Computed values

Crystal  Space group  System  Theory  Remark  Result
LiMg7  P-6m2  -  PET-OMat-S (machine-learned potential)  -  G<sub>H</sub> 19.30 GPa; VRH-averaged elastic modulus E 48.00 GPa; second-order elastic constant C<sub>11</sub> 56.85 GPa; second-order elastic constant C<sub>12</sub> 21.24 GPa; second-order elastic constant C<sub>13</sub> 15.50 GPa; second-order elastic constant C<sub>33</sub> 62.27 GPa
HfNiSi  F-43m  at 4 GPa  PET-OMat-S+D3(BJ) (machine-learned potential)  -  lowest optical phonon frequency at Γ (imaginary shown as negative) 261.6 cm^-1
Ga<sub>4</sub>SSe<sub>2</sub>Te  P3m1  -  SevenNet-l3i5+D3(BJ) (machine-learned potential)  without LO-TO splitting  ω<sub>max</sub>(Γ) 291 cm^-1
In<sub>2</sub>LiSn  Fm-3m  -  r²SCAN  -  calculated electronic band gap 0.00 eV
HfS<sub>2</sub>Se<sub>2</sub>Sn  P3m1  (0001) plane strained biaxially by -4.5%  PET-MAD-S 1.6+D3(BJ) (machine-learned potential)  -  atomic volume 22.8 Å3/atom
FePTe<sub>3</sub>  -  nanosheet  LDA  -  lattice parameter a 6.551 Å; mean nearest-neighbour (NN) spacing 2.438 Å; vertical distance between the top and bottom atoms 2.949 Å; smallest first-neighbour distance of phosphorus 2.148 Å; longest P bond length in the first coordination shell 2.148 Å
NbS<sub>2</sub>Se<sub>2</sub>Sn  P2/m  (100) plane strained biaxially by -0.8%  PBE+D3(BJ)  -  atomic volume 22.3 Å3/atom
GePbSSe  Pmm2  -  WC  -  atomic volume 25.8 Å3/atom